Calculated properties

According to MACE-MPA-0 (machine-learned potential), SrRuO3 (Cmcm) has an E_f of -1.89 eV atom⁻¹. According to PET-OMat-S (machine-learned potential), orthorhombic BiGaZr2 (Amm2) has an E_f of -0.33 eV atom⁻¹. At the PBE level, hexagonal AuLuGe (P6_3mc) (remark: doubtful: it includes the strain energy of another functional's geometry) shows an E_f of -0.69 eV atom⁻¹. According to revTPSS, monoclinic Mg3Pb2SnSe6 (C2/m) (remark: doubtful: it includes the strain energy of another functional's geometry) has an E_f of -0.92 eV atom⁻¹. According to PBE+D3(BJ), a 2D sheet of orthorhombic ordered W0.5Mo0.5Se2 (Pmmn) (1 layer) has an E_f of -0.51 eV atom⁻¹. According to PBEsol, rhombohedral Nb2LiKO6 (R3) (remark: doubtful) has an E_f of -2.57 eV atom⁻¹. At the LDA level, monoclinic WSSe (Pm) (remark: doubtful: it includes the strain energy of another functional's geometry) shows an E_f of -0.80 eV atom⁻¹. According to optB88-vdW, monoclinic Hf3WS5Se3 (Pm) has an E_f of -1.28 eV atom⁻¹.